Computed values

- K₂Co₃Ga₁₃ (Pmma, orthorhombic), (001) facet, NM calculation: r2SCAN+rVV10 surface energy 0.49 J/m²
- Mn₄ScN₅ (C2/m, monoclinic): r2SCAN bulk modulus 200 GPa
- Ca₁₀CoCr₉O₃₈(O₂) (P1, triclinic): r2SCAN+U (remark: the magnetic order is undecided) largest atomic moment 2.59 μB, magnetisation 0.00 T, lead of parallel spins over the best other order -1 meV per magnetic atom
- TiVInC (P6₃mc, hexagonal): PBEsol magnetic moment 0.00 μB per atom
- YHf₂VO₈ (I-42m, tetragonal), (105) facet: r2SCAN surface energy 1.46 J/m²
- Mn3Nb7O14 (Cmcm): r2SCAN density 6.04 g/cm³, energy above competing phases 22 meV/atom, cohesive energy 6.40 eV/atom, states at Fermi level 0.13 per eV per atom
- Ba₂LaReO₆ (P2₁, monoclinic): r2SCAN theoretical least direct gap 0.37 eV
- Ca5LaGe3 (Imm2): r2SCAN shear modulus 24 GPa, Young's modulus 60 GPa
- La₃ScO₆ (R-3, rhombohedral): HSE06 volume 16.4 Å³ per atom
- Sn3(SO4)2(SeO4)4 (P-1), (001) surface: r2SCAN+rVV10 semilocal electron affinity 6.53 eV, semilocal ionisation energy 9.71 eV
- Cd₃ZnNb₄O₁₄ (C2, monoclinic): PBEsol magnetic moment 0.00 μB per atom
- Cu4ZnAl (Pmmn), (001) surface: r2SCAN surface energy 1.09 J/m²
- Mg₂PdTe₂ (I-42d, tetragonal), (105) facet: r2SCAN surface energy 0.54 J/m²
- Cu₂Al₂Si₅Se₈S₂ (C2, monoclinic): r2SCAN+rVV10 formation energy -0.56 eV per atom
- YICl₂ (Cmcm, orthorhombic): HSE06 theoretical band gap 3.46 eV
- Os₅Ga₂Si₆ (I4₁22, tetragonal): r2SCAN+rVV10 density 11.47 g/cm³, energy above competing phases 63 meV/atom, cohesive energy 6.34 eV/atom
- RbY₃S₄ (R-3m, rhombohedral), (01-18) facet: r2SCAN+rVV10 surface energy 0.65 J/m²
- ZrTiRh (Amm2, orthorhombic): r2SCAN density 7.61 g/cm³, energy above competing phases 109 meV/atom, cohesive energy 5.83 eV/atom, states at Fermi level 0.78 per eV per atom
- CsIn₈As₇Te₂ (P-4m2, tetragonal): r2SCAN formation energy -0.50 eV per atom
- LaGdUO₆ (Imm2, orthorhombic): HSE06 theoretical least direct gap 3.29 eV
- Ti₃CuC₂ MAX phase: r2SCAN (remark: the magnetic order is undecided) largest atomic moment 0.10 μB, magnetisation 0.10 T, size of the spin polarisation at Fermi level 35 %, lead of parallel spins over the best other order 3 meV per magnetic atom
- RbYSe₂ (P6₃/mmc, hexagonal), NM calculation: r2SCAN formation energy -2.03 eV per atom
- Cs₂Nb₃Sb₃ (P-6m2, hexagonal): r2SCAN+rVV10 (remark: the magnetic order is undecided) magnetic moment 0.00 μB per atom
- Ra₄RuO₆ (I4/mmm, tetragonal): r2SCAN shear modulus 41 GPa, Young's modulus 105 GPa